Computed values

At the r2SCAN level, a pair made of a B-on-Si substitution and interstitial H (B(Si)–Hᵢ) in beta-silicon nitride [P6₃/m] (charge 0, atom: N with 3 Si at 1.75 Å, 2.0 Å from the defect) shows a N Bader charge q (ground state) of -2.30 e and a change in N Bader charge relative to the perfect crystal of 0.01 e.

According to optB88-vdW//rev-vdW-DF2, CH₂CHCCH₂* + O* -> CH₂CHCCH* + OH* on Mo (110) (remark: not checked against measurements) has a ΔE of reaction with adsorbates at infinite separation of 0.45 eV.

At the r2SCAN+rVV10 level, Hf₀.₅Zr₀.₅O₂:Ba (Pca2₁, 3.12% cation-site substitution, 1.56% of O sites vacant for charge balance) ((111) film, -2% epitaxial strain, one Zr₁₆Hf₁₅BaO₆₃ SQS supercell) shows an effective coordination of O atoms of 3.3 and an average bond distance of O to its bonded neighbors of 2.123 angstrom.

According to ωB97M-V/SMD//B3LYP-D4, the second reaction intermediate (IM2) in the aqueous-phase Ge–O scission of the GeO₂ model cluster Ge(OH)₃-OGe(OH)₃ by NH₃ (3 further explicit waters, etchant at 1 mol/L, associative path; at this point: adduct) has a Ge-O Wiberg bond order (bond to the leaving group) of 0.60, a charge of the central Ge in Knizia's intrinsic atomic orbital scheme of 1.67 e, an IAO charge on the leaving O of -0.96 e and a Ge-N WBO (newly formed bond) of 0.46.

At the PBEsol level, AlHfNi [P6̄2m] (structure optimized with r2SCAN) shows a ballistic conductance per unit area across the (0001) plane of 0.594 ×10¹⁵ S/m², a ballistic conductance per unit area across the (101̄0) plane of 0.126 ×10¹⁵ S/m², a ballistic conductance per unit area across the (112̄0) plane of 0.125 ×10¹⁵ S/m² and a ballistic conductance per unit area across the (101̄1) plane of 0.520 ×10¹⁵ S/m².

According to RPBE//rev-vdW-DF2, SiH₄(ads) → SiH₃(ads) + H(ads) on Si-terminated PtSi(011) (axes b < a < c) (remark: not checked against measurements) has a ΔE of reaction with adsorbates at infinite separation of -1.31 eV.

At the r2SCAN+rVV10//rev-vdW-DF2 level, the reaction Rh(CH2CHCH2)(CO)2(g) + 5/2 HCHO(g) → Rh(s) + CH3CHCH2(g) + 9/2 CO(g) + 2 H2(g) (remark: this method missed its lab check, putting depositions too far uphill) shows a reaction energy (electronic) of 1.85 eV, a thermodynamic driving force as ΔG of reaction at 200 °C, each gas at 1 bar of -1.14 eV, a thermodynamic driving force as ΔG of reaction at 300 °C, each gas at 1 bar of -1.67 eV and a thermodynamic driving force as ΔG of reaction at 400 °C, each gas at 1 bar of -2.19 eV.

At the transition-state theory on rev-vdW-DF2//r2SCAN+rVV10 level, the reaction NH3(g) → NH2* + H* (dissociative adsorption) at facing atoms of two dimer rows (bare Si and bare Si) on (001)-oriented silicon with a clean 2×1 surface (2.36 nm² supercell) (remark: r2SCAN+rVV10 missed its lab check on barriers; the path was followed in a higher electronic state) shows a log_10 r for barrier crossing from the gas phase (r in s⁻¹ per unoccupied site, p = 1 Torr, T = 600 °C) of 4.6, a log_10 r for barrier crossing from the gas phase (r in s⁻¹ per unoccupied site, p = 1 Torr, T = 800 °C) of 4.2, a log_10 r for barrier crossing from the gas phase (r in s⁻¹ per unoccupied site, p = 1 Torr, T = 1000 °C) of 4.0, a decadic logarithm of the unimolecular rate constant (s⁻¹) for reaction of the adsorbed complex at 400 °C of 5.5, a decadic logarithm of the unimolecular rate constant (s⁻¹) for reaction of the adsorbed complex at 600 °C of 7.1 and a decadic logarithm of the unimolecular rate constant (s⁻¹) for reaction of the adsorbed complex at 800 °C of 8.2.

According to rev-vdW-DF2, the band of the O-H stretch of hydrogen-bonded OH bonded to Ga and In (one mode per cell) on amorphous InGaZnO₄ surface carrying 6.9 × 10¹⁴ OH/cm² (cell area 1.2 nm²) (remark: not checked against measurements; one small patch, and a learned potential made the glass) has an infrared intensity I⊥ (per cell, field perpendicular to the surface plane) of 7.7 km/mol.

According to HSE06 on r2SCAN+rVV10 geometries, a (110) MgO/BeO superlattice in the rock-salt structure (P21/m symmetry, alternating blocks of 2 and 1 cation planes, mechanically free) (remark: not checked against measurements) has a theoretical energy gap of 6.5 eV.

At the r2SCAN ΔSCF on HSE06 geometries level, an In atom (bonded to 4 O at 2.07 to 2.25 Å; 2.3 Å from the defect's centre; 5.9 Å into the amorphous InGaZnO4 from the interface) at an O vacancy (charge +2; 6.4 Å into the amorphous InGaZnO4 from the interface) in a stack of amorphous Al2O3 on amorphous InGaZnO4 (remark: atoms' shifts narrowly missed their lab check; one small model of the interface; includes a wider rearrangement of the stack; atoms move off their sites; the defect has rebonded away from its first site) shows a ΔEB(In 3d) referenced to the average line position inside the a-InGaZnO₄ layer without the defect of 0.87 eV.

According to rev-vdW-DF2//r2SCAN+rVV10, the reaction [C4H12NSi]* + Ru(tmm)(CO)3 → [C4H12NSi]Ru(tmm)(CO)2* + CO (Ru(tmm)(CO)3 = tricarbonyl(trimethylenemethane)ruthenium) at a full inhibitor layer of bis(dimethylamino)dimethylsilane (bound by SiMe2(NMe2)2 + H* → SiC4H12N* + C2H7N; 3.1 per nm²) on non-crystalline Ta₂O₅ with 4.7 surface OH groups per square nanometer (1.27 nm² supercell) (remark: not checked against measurements; an unconfirmed saddle; one patch of a glass that a learned potential made; the slab has a lower form) has a ΔE‡ relative to the separated reactants of 1.48 eV and a ΔE‡ (from the adsorbed state) of 1.85 eV.